Calculated properties

| Formula | Symmetry | Theory | Volume [Å3/atom] |
|---|---|---|---|
| ordered CuIn0.5Ga0.5O2 | P-3m1 | HSE06 | 12.3 |